Crystal & Symmetry & Case & Functional & Remark & Result & expt. \\
\hline
Sn$_3$SiO$_8$ & P2/m & - & r2SCAN meta-GGA & - & volume per atom 11 Å³ per atom & - \\
MgBi & P$\bar{6}$m2 & +2% biaxial strain in the (0001) plane, other dimensions held & DFT-LDA & - & DOS within ~0.2 eV of E$_F$ 0.518 states/eV per atom; avg. Fermi velocity v$_F$ 9.970 10⁵ m/s; E$_{strain}$ 5.860 meV/atom; avg. in-plane stress (+ = tension) 1.483 GPa & - \\
Pt$_2$CuAl & P4/mmm & +2.4% uniaxial strain along [001] & DFT (PBEsol) & - & DOS within ~0.2 eV of E$_F$ 0.210 states/eV per atom; E$_{strain}$ 3.382 meV/atom; uniaxial tensile stress (negative in compression) 3.498 GPa & - \\
BaCdAsF & P4/nmm & - & DFT (PBEsol) & - & calculated E$_g$^dir 0.898 eV & - \\
bcc As & - & at 0.5 GPa & PW91 & - & N(E$_F$) 0.551 states/eV per atom; avg. Fermi velocity v$_F$ 14.25 10⁵ m/s & - \\
Pb$_2$ZrTiO$_6$ & P4mm & +1.5% uniaxial strain along [100] & DFT (PBEsol) & doubtful & electron band mass 0.84 m_e & - \\
CaFeH3 & Pm-3m & - & DFT (PBE) & - & calculated energy band gap 0.0 eV & - \\
In$_3$AlGaAs$_5$ & Cm & +1% uniaxial strain along [010], other dimensions held & PET-MAD-S 1.6 (machine-learned potential) & - & E$_{strain}$ 0.858 meV/atom; uniaxial tensile stress (negative in compression) 1.032 GPa & - \\
Ta$_3$SbO$_{10}$ & P4mm & at 6 GPa & DFT (PBEsol) & - & cell length a 5.253 Å; lattice constant c 9.103 Å; volumetric mass density 5.451 g/cm3; mean NN distance 1.881 Å; minimum first-shell distance around O 1.835 Å; longest O–X distance (X = first-shell neighbor) 1.916 Å & - \\
MgLiSn & F$\bar{4}$3m & - & PBE+D3(BJ) & doubtful; without LO-TO splitting & ω$_{max}$(Γ) 343 cm^-1 & - \\
GeC & P6$_3$/mmc & - & GFN1-xTB (tight binding) & - & DOS within ~0.2 eV of E$_F$ 0.304 states/eV per atom; avg. Fermi velocity v$_F$ 4.893 10⁵ m/s; relative energy vs. the Cm polymorph 1032 meV/atom & - \\
Cs$_2$LiPb$_3$I$_9$ & P$\bar{3}$m1 & - & PET-OMAD-S (machine-learned potential) & - & volume per atom 49 Å³ per atom & - \\
LuGa2AlS6 & R3 & - & SevenNet-l3i5+D3(BJ) (machine-learned potential) & - & bulk modulus B$_0$ 87 GPa & - \\
Si$_3$CGe$_2$ & P3m1 & - & DFT (PBEsol) & - & DOS within ~0.2 eV of E$_F$ 0.141 states/eV per atom & - \\
3R-WS$_2$ & - & -1% uniaxial strain along [0001] & PBE+D3(BJ) & - & cell length a 3.159 Å; lattice constant c 17.93 Å; volumetric mass density 7.975 g/cm3; mean NN distance 2.407 Å; minimum first-shell distance around S 2.406 Å; longest S–X distance (X = first-shell neighbor) 2.407 Å & unstrained WS2 (3R, R3m): a = 3.16, c = 18.45 Å, density 7.73 g/cm³ \\
LiNiO2 & Fddd & - & DFT-LDA & - & DOS within ~0.4 eV of E$_F$ 0.508 states/eV per atom; maximum site-projected spin moment 0.656 μB & - \\
GePb$_4$C & P3m1 & - & vdW-DF-cx & - & formation enthalpy 0.6 eV per atom & - \\
rhombohedral Al4C3 & R-3m & +1.5% biaxial strain in the (0001) plane & DFT (PBEsol) & - & cell length a 3.389 Å; lattice constant c 24.88 Å; volumetric mass density 2.898 g/cm3; mean NN distance 1.977 Å; minimum first-shell distance around C 1.920 Å; longest C–X distance (X = first-shell neighbor) 2.193 Å & unstrained Al4C3 (D71, R-3m): a = 3.33, c = 24.94 Å; unstrained Al4C3 (R-3m): density 2.99 g/cm³ (theoretical density) \\
Li$_2$SiO$_3$ & Cmc2$_1$ & - & SevenNet-l3i5 (machine-learned potential) & - & formation enthalpy -2.5 eV per atom & formation enthalpy -1653 kJ/mol (orthorhombic) \\
orthorhombic BaH$_2$ & - & - & PBE0@PBE & - & calculated energy band gap 4.5 eV & - \\
HfZr$_3$O$_8$ & P$\bar{4}$m2 & -2.4% uniaxial strain along [001] & DFT (PBEsol) & - & calculated energy band gap 3.8 eV & - \\
Re & P6$_3$/mmc & +3% uniaxial strain along [0001] & DFT (PBE) & without LO-TO splitting & ω$_{max}$(Γ) 153 cm^-1 & - \\
L12 AuCu3 & Pm-3m & on the lattice of PdCu3 & EAM (force field) & - & lowest zone-center optical phonon frequency (negative if imaginary) 127.0 cm^-1 & - \\
Sb3GaAs4 & R3m & - & PET-MAD-S 1.6 (machine-learned potential) & without LO-TO splitting & ω$_{max}$(Γ) 295 cm^-1 & - \\